r²SCAN+rVV10 run on C₈H₈ClN₃S [#2] finished: VB1–VB2 splitting = 0.02 eV
r²SCAN run on AuPO4 [C2/c] finished: incompressibility = 33 GPa
r²SCAN run on In1 Pd5 Sr12 [#71] finished: enthalpy of formation = -0.41 eV/atom
r²SCAN+U+rVV10 run on Br4 F2 K2 W1 [#12] finished: mh* (10° from a*) = 3.1 m_e, mh* (∥ b) = 8.6 m_e, hole mass 10° off the c-axis = 9.4 m_e
r²SCAN+rVV10 run on Ce1 Sb2 Se6 Tl2 [#12], Mössbauer hyperfine parameters of 121Sb finished: isomer shift (IS) at the Sb site relative to InSb = -7.74 mm/s, Sb Mössbauer quadrupole coupling constant e²qQ = 1.10 mm/s, EFG Vzz (Sb) = -2.52 ×10²¹ V/m², asymmetry parameter η of the Sb EFG tensor = 0.04
r²SCAN+rVV10 run on antimony arsenide (SbAs) [#166] finished: mean atomic volume = 26.1 Å^3/atom
r²SCAN+rVV10 run on Cl4 F2 Ge1 Rb2 [#12] finished: EFG Vzz (F) = 15.4 ×10²¹ V/m², asymmetry parameter η of the F EFG tensor = 0.03
r²SCAN run on In1 Pd1 Te1 [#216] finished: calculated E_gap = 0.00 eV
r²SCAN run on Mg14NiZn [Amm2] finished: bare conduction-electron plasma energy Ep = 5.37 eV, minimum unscreened plasma energy over polarizations = 5.20 eV, ħω of the lowest plasmon = 11.24 eV, plasmonic quality factor −ε1/ε2 at 633 nm = 1.8, solar energy absorption of an opaque layer = 16 %, daylight transmittance of a 10 nm film = 18 %
r²SCAN+U run on Al1 Fe1 Mg30 O32 [#123] finished: energy separation to the next valence band of the same spin = 0.04 eV, absolute VBM↑–VBM↓ separation = 1.13 eV
r²SCAN run on Ca1 P2 Zr1 [#166] finished: average interband ε₂ between 800 and 2500 nm = 10
r²SCAN run on Ca4NiZn [C2/c] finished: resistivity × MFP, worst axis = 33.3 ×10⁻¹⁶ Ω m², spin polarization of the current = -1 %